Computed values

* TiCl3 in Pmmn, no spin: r²SCAN+rVV10 ΔH$_{f}$ -2.0 eV per atom [experiment: TiCl3 (D0_5, R-3): formation enthalpy -714.2 kJ/mol (298 K)]
* CoLi$_{2}$OSe in I4/mmm: r2SCAN meta-GGA ΔH$_{f}$ -1.3 eV per atom
* As$_{7}$Fe$_{3}$Na$_{2}$Ni$_{9}$ in P$\bar{6}$: r2SCAN meta-GGA ΔH$_{f}$ -0.3 eV per atom
* AgSbCl6 in R-3: r2SCAN meta-GGA ΔH$_{f}$ -0.8 eV per atom
* F$_{3}$Fe$_{2}$Mo$_{2}$O$_{5}$ in Amm2: r²SCAN+U ΔH$_{f}$ -2.1 eV per atom
* Mo$_{2}$NiO$_{6}$ in Pbcn: r²SCAN+U ΔH$_{f}$ -1.8 eV per atom
* CaSi$_{3}$ in I4/mmm: r2SCAN meta-GGA ΔH$_{f}$ -0.2 eV per atom
* Cr$_{5}$NaSe$_{8}$ in C2/m: r2SCAN meta-GGA ΔH$_{f}$ -0.8 eV per atom
* B$_{4}$SiV$_{4}$ in Immm: DFT (PBE) ΔH$_{f}$ -0.7 eV per atom
* lithium periodate in P2$_{1}$2$_{1}$2: r2SCAN meta-GGA ΔH$_{f}$ -0.7 eV per atom
* Be$_{7}$Mn$_{6}$ in R$\bar{3}$m: r2SCAN meta-GGA ΔH$_{f}$ -0.1 eV per atom
* AgCs$_{3}$Sn$_{4}$ in Pmmn: DFT (PBE) ΔH$_{f}$ -0.3 eV per atom
* CuLi$_{4}$Ni$_{3}$O$_{8}$ in C2/m: r²SCAN+U ΔH$_{f}$ -1.4 eV per atom
* Li$_{2}$O$_{13}$V$_{5}$ in P1: r²SCAN+U ΔH$_{f}$ -2.3 eV per atom
* Ag$_{6}$LuNaO$_{8}$ in Pm$\bar{3}$: r2SCAN meta-GGA ΔH$_{f}$ -0.9 eV per atom
* Ar$_{3}$K$_{4}$Rb$_{2}$Te$_{3}$ in I4/mmm: r2SCAN meta-GGA ΔH$_{f}$ -0.9 eV per atom
* La2Ni11Sn6 in R-3m: r2SCAN meta-GGA ΔH$_{f}$ -0.2 eV per atom
* AsPdRh in Pnma: r2SCAN meta-GGA ΔH$_{f}$ -0.5 eV per atom
* thorium oxyselenide in P2$_{1}$3: DFT (PBE) ΔH$_{f}$ -2.9 eV per atom
* LuYO3 in R-3: DFT (PBE) ΔH$_{f}$ -3.5 eV per atom
* CuMnY in C2/m: r2SCAN meta-GGA ΔH$_{f}$ -0.1 eV per atom
* potassium tetrachloroborate in Cc: DFT (PBE) ΔH$_{f}$ -1.4 eV per atom
* Mg$_{3}$MnO$_{4}$ in Pm$\bar{3}$m: r2SCAN meta-GGA ΔH$_{f}$ -2.7 eV per atom
* NiPW in P$\bar{6}$2m: DFT (PBE) ΔH$_{f}$ -0.4 eV per atom